Calculated properties

[r2SCAN molecular dynamics] rearranged form of amorphous SiO2 with F, one impact of a neutral 25 eV Kr atom, incident along the normal, on a line that passes 0.56 Å from F 1.4 Å below the top and 0.92 Å from Si 2.3 Å below the top, slab at 0 K (remark: not checked against measurements; the total energy wasn't well conserved; the slab is thin for this impact; one trajectory, not a mean; a learned potential made the glass): final translational energy E_f of scattered Kr = 1.78 eV, Kr energy retention on reflection = 7.1 %